First-principles data

Fe4Pt2Pd intermetallic (I4mm, #107)
functional: SevenNet-l3i5 (machine-learned potential)
volume: 12.3 Å³ per atom